{"formula": "Li2MgGeTe4", "sg": "I-4", "xc": "r2SCAN+rVV10", "magnetic moment per atom [μB/atom]": 0.00}